hydroxylated monoclinic HfO₂(1̄11) with 2.3 terminal OH and 2.3 bridging OH per nm², one impact of a neutral 25 eV Ar atom, normal incidence, impact parameter 0.89 Å to O (1.8 Å below the top) and 1.97 Å to another O (1.3 Å below the top), slab at 0 K, depths below the host's highest atom, negative above it | r2SCAN molecular dynamics (remark: the total energy wasn't well conserved; one trajectory, not a mean) | PE gain (t = 1.2 fs): -0.03 eV | PE gain (t = 7.1 fs): -0.05 eV | PE gain (t = 13 fs): 0.15 eV | PE gain (t = 18.9 fs): 1.58 eV | PE gain (t = 26.3 fs): 8.31 eV | PE gain (t = 33.4 fs): 13.21 eV
Si(100)-2×1 fully covered by H-Si-Si-H dimers, one impact of a neutral 50 eV Ar atom, at 75° polar incidence onto a 0 K slab, trajectory passing 1.98 Å from H 1.4 Å over the top and 1.01 Å from H 1.4 Å over the top, depths measured from the host's highest atom, positive downward, negative above | r2SCAN molecular dynamics (remark: one trajectory, not a mean) | PE gain (t = 26 fs): 0.34 eV | PE gain (t = 30.2 fs): 1.08 eV | PE gain (t = 36.2 fs): 2.49 eV | PE gain (t = 74.1 fs): 6.52 eV | PE gain (t = 125.2 fs): 6.97 eV | PE gain (t = 176 fs): 11.73 eV